With PBEsol+D3, we obtain for α-quartz SiO2 (#154) (remark: doubtful: it includes the strain energy of another functional's geometry) a relative energy vs. the C2/c polymorph of -14.98 meV/atom.